First-principles data

Task: estimate the r2SCAN, against HSE06's band edges result for the point defect H_i in CuZn2GaTe4 [No. 121].
Answer: donor ionization energy 0.89 eV, acceptor ionisation energy (E_A − E_V) 0.80 eV, deepest defect transition level, from the nearer of the VBM and CBM 0.80 eV and E_f(H_i⁺, E_F = E_VBM) 1.24 eV

Q: What does r2SCAN, against HSE06's band edges give for the point defect N_O in La2Pt2O7 [No. 227]?
A: The donor ionization energy is 1.83 eV, the acceptor ionisation energy (E_A − E_V) is 2.02 eV, the deepest defect transition level, from the nearer of the VBM and CBM is 0.67 eV, the peak position of the acceptor luminescence band is 1.64 eV and the classical carrier capture barrier ΔE_b is 1.76 eV.

Task: estimate the r2SCAN, against HSE06's band edges result for the point defect H_i in Ca4SnS5 [No. 12].
Answer: donor ionization energy 1.44 eV, acceptor ionisation energy (E_A − E_V) 1.23 eV, deepest defect transition level, from the nearer of the VBM and CBM 1.23 eV and E_f(H_i⁺, E_F = E_VBM) 0.75 eV

Task: estimate the r2SCAN+rVV10, against HSE06's band edges result for S on Cl's site in LiCdTeCl [I212121].
Answer: donor ionization energy 2.21 eV, acceptor transition level of the dopant relative to the valence-band maximum 0.84 eV and deepest defect transition level, from the nearer of the VBM and CBM 0.84 eV

Q: What does r2SCAN+rVV10, against HSE06's band edges give for N on O's site in TiOsO3 [R-3]?
A: The donor ionization energy is 0.71 eV, the acceptor ionisation energy (E_A − E_V) is 0.94 eV, the deepest defect transition level, from the nearer of the VBM and CBM is 0.71 eV, the peak position of the acceptor luminescence band is 0.70 eV and the classical carrier capture barrier ΔE_b is 0.49 eV.

Q: What does r2SCAN, against HSE06's band edges give for the point defect Rb_Sr in tetragonal SrTiO3 [No. 140]?
A: The donor ionization energy is 3.20 eV, the acceptor transition level of the dopant relative to the valence-band maximum is 0.24 eV and the deepest defect transition level, from the nearer of the VBM and CBM is 0.24 eV.

Q: What does r2SCAN, against HSE06's band edges give for Ni on Cu's site in NaCuZnSiS4 [I-4]?
A: The donor ionization energy is 2.26 eV, the acceptor ionisation energy (E_A − E_V) is 2.67 eV, the deepest defect transition level, from the nearer of the VBM and CBM is 0.85 eV, the peak position of the acceptor luminescence band is 2.00 eV and the classical carrier capture barrier ΔE_b is 3.83 eV.

Task: estimate the r2SCAN+rVV10, against HSE06's band edges result for the point defect Ga_Ge in PtGeSbS4Cl3 [No. 2].
Answer: donor ionization energy 1.49 eV, acceptor ionisation energy (E_A − E_V) 0.63 eV, deepest defect transition level, from the nearer of the VBM and CBM 0.63 eV, peak position of the acceptor luminescence band 1.02 eV and classical carrier capture barrier ΔE_b 0.55 eV

Q: What does r2SCAN+rVV10, against HSE06's band edges give for the point defect H_i in Cs2AgBiSe3 [No. 198]?
A: The donor ionization energy is 0.62 eV, the acceptor ionisation energy (E_A − E_V) is 1.50 eV and the deepest defect transition level, from the nearer of the VBM and CBM is 0.62 eV.

Q: What does r2SCAN, against HSE06's band edges give for the point defect H_i in Be7HgPo4Te4 [No. 5]?
A: The donor ionization energy is 1.82 eV, the acceptor ionisation energy (E_A − E_V) is 0.47 eV, the deepest defect transition level, from the nearer of the VBM and CBM is 0.47 eV and the E_f(H_i⁺, E_F = E_VBM) is 1.41 eV.

Task: estimate the a hydrogen-like model (on r2SCAN's band mass) result for the point defect K_i in YMgScO4 [No. 62] (remark: a hydrogen-like estimate).
Answer: donor ionization energy 0.03 eV and deepest defect transition level, from the nearer of the VBM and CBM 0.03 eV

Task: estimate the a hydrogen-like model (on r2SCAN's band mass) result for the point defect H_i in AgHg2GaTe4 [No. 121] (remark: a hydrogen-like estimate).
Answer: donor ionization energy 0.00 eV and deepest defect transition level, from the nearer of the VBM and CBM 0.00 eV

Task: estimate the r2SCAN+rVV10, against HSE06's band edges result for P on S's site in MgZn3S4 [P-43m].
Answer: donor ionization energy 3.26 eV, acceptor ionisation energy (E_A − E_V) 1.38 eV, deepest defect transition level, from the nearer of the VBM and CBM 1.38 eV, peak position of the acceptor luminescence band 1.86 eV and classical carrier capture barrier ΔE_b 2.28 eV

Q: What does r2SCAN, against HSE06's band edges give for interstitial Li in Lu3Al5O12 [Ia-3d]?
A: The donor ionization energy is 0.55 eV and the deepest defect transition level, from the nearer of the VBM and CBM is 0.55 eV.

Task: estimate the r2SCAN+rVV10, against HSE06's band edges result for the point defect N_O in PtMo2O8 [No. 13] (remark: relaxed again to an a axis 9% shorter than its try's).
Answer: donor ionization energy 1.52 eV, acceptor ionisation energy (E_A − E_V) 1.44 eV, deepest defect transition level, from the nearer of the VBM and CBM 0.98 eV, peak position of the acceptor luminescence band 0.77 eV and classical carrier capture barrier ΔE_b 0.22 eV

Task: estimate the r2SCAN, against HSE06's band edges result for Ni on Cu's site in LiCu3HfTeS3 [R3m].
Answer: donor ionization energy 1.93 eV, acceptor transition level of the dopant relative to the valence-band maximum 1.59 eV and deepest defect transition level, from the nearer of the VBM and CBM 0.91 eV

Task: estimate the r2SCAN+rVV10, against HSE06's band edges result for the point defect H_i in As2TeS2 [No. 14].
Answer: donor ionization energy 0.84 eV, acceptor ionisation energy (E_A − E_V) 1.17 eV, deepest defect transition level, from the nearer of the VBM and CBM 0.84 eV and E_f(H_i⁺, E_F = E_VBM) 0.36 eV

Q: What does r2SCAN, against HSE06's band edges give for the point defect Ni_Cu in Rb2Cu2TeS [No. 11]?
A: The donor ionization energy is 2.15 eV, the acceptor ionisation energy (E_A − E_V) is 2.20 eV, the deepest defect transition level, from the nearer of the VBM and CBM is 0.51 eV, the peak position of the acceptor luminescence band is 1.95 eV and the classical carrier capture barrier ΔE_b is 4.98 eV.

Q: What does r2SCAN+rVV10, against HSE06's band edges give for the point defect H_i in TeSe3 [No. 152]?
A: The donor ionization energy is 0.48 eV, the acceptor ionisation energy (E_A − E_V) is 0.70 eV, the deepest defect transition level, from the nearer of the VBM and CBM is 0.48 eV and the E_f(H_i⁺, E_F = E_VBM) is 0.84 eV.

Task: estimate the r2SCAN+rVV10, against HSE06's band edges result for the point defect H_i in Rb2PdTe2 [No. 71].
Answer: donor ionization energy 0.56 eV, acceptor ionisation energy (E_A − E_V) 0.69 eV, deepest defect transition level, from the nearer of the VBM and CBM 0.54 eV and E_f(H_i⁺, E_F = E_VBM) 1.20 eV

Task: estimate the r2SCAN+rVV10, against HSE06's band edges result for the point defect H_i in InGa2AlAs4 [No. 121].
Answer: donor ionization energy 0.60 eV, acceptor ionisation energy (E_A − E_V) 0.81 eV, deepest defect transition level, from the nearer of the VBM and CBM 0.60 eV and E_f(H_i⁺, E_F = E_VBM) 1.28 eV

Task: estimate the r2SCAN, against HSE06's band edges result for the point defect H_i in apatite-type Ba5V3O12F.
Answer: donor ionization energy 1.86 eV, acceptor ionisation energy (E_A − E_V) 3.82 eV, deepest defect transition level, from the nearer of the VBM and CBM 1.86 eV and formation energy of H_i⁺ at the VBM relative to H2 gas -2.08 eV

Q: What does r2SCAN+rVV10, against HSE06's band edges give for the point defect V_Te in chalcopyrite LiInTe2?
A: The donor ionization energy is 1.77 eV, the acceptor ionisation energy (E_A − E_V) is 1.74 eV and the deepest defect transition level, from the nearer of the VBM and CBM is 0.57 eV.

Task: estimate the r2SCAN+rVV10, against HSE06's band edges result for the point defect In_Sn in Sc2Sn3Cl12 [No. 6].
Answer: donor ionization energy 1.70 eV, acceptor ionisation energy (E_A − E_V) 2.09 eV and deepest defect transition level, from the nearer of the VBM and CBM 1.70 eV

Task: estimate the r2SCAN, against HSE06's band edges result for the point defect Be_B in BiGa(BO3)2 [No. 148].
Answer: donor ionization energy 5.10 eV, Be acceptor level above the valence band maximum 0.65 eV and deepest defect transition level, from the nearer of the VBM and CBM 0.65 eV

Q: What does r2SCAN, against HSE06's band edges give for the point defect H_i in ZnBe3Te4 [No. 121]?
A: The donor ionization energy is 1.93 eV, the acceptor ionisation energy (E_A − E_V) is 0.82 eV, the deepest defect transition level, from the nearer of the VBM and CBM is 0.82 eV and the E_f(H_i⁺, E_F = E_VBM) is 1.42 eV.

Task: estimate the r2SCAN, against HSE06's band edges result for the point defect As_Se in YAgSe2 [No. 62].
Answer: donor ionization energy 2.54 eV, acceptor ionisation energy (E_A − E_V) 0.75 eV, deepest defect transition level, from the nearer of the VBM and CBM 0.75 eV, defect luminescence band maximum 1.66 eV and classical carrier capture barrier ΔE_b 2.08 eV

Q: What does r2SCAN, against HSE06's band edges give for the point defect Cu_i in pyrochlore Lu2Ge2O7?
A: The donor ionization energy is 0.42 eV, the acceptor ionisation energy (E_A − E_V) is 4.98 eV and the deepest defect transition level, from the nearer of the VBM and CBM is 1.76 eV.

Task: estimate the r2SCAN+rVV10, against HSE06's band edges result for the point defect H_i in Se33S4 [No. 5].
Answer: donor ionization energy 1.12 eV, acceptor ionisation energy (E_A − E_V) 0.56 eV, deepest defect transition level, from the nearer of the VBM and CBM 0.56 eV and E_f(H_i⁺, E_F = E_VBM) 0.86 eV

Q: What does r2SCAN+rVV10, against HSE06's band edges give for the point defect H_i in alpha-SnS [No. 62]?
A: The donor ionization energy is 0.47 eV, the acceptor ionisation energy (E_A − E_V) is 0.67 eV, the deepest defect transition level, from the nearer of the VBM and CBM is 0.47 eV and the E_f(H_i⁺, E_F = E_VBM) is 0.96 eV.

Task: estimate the r2SCAN, against HSE06's band edges result for the point defect H_i in LaVO4 [No. 14].
Answer: donor ionization energy 1.36 eV, acceptor ionisation energy (E_A − E_V) 4.80 eV, deepest defect transition level, from the nearer of the VBM and CBM 1.36 eV and formation energy of H_i⁺ at the VBM relative to H2 gas -2.34 eV

Q: What does r2SCAN, against HSE06's band edges give for interstitial H in NiB48As8 [Cm]?
A: The donor ionization energy is 0.39 eV, the acceptor ionisation energy (E_A − E_V) is 1.76 eV, the deepest defect transition level, from the nearer of the VBM and CBM is 0.39 eV and the E_f(H_i⁺, E_F = E_VBM) is 0.82 eV.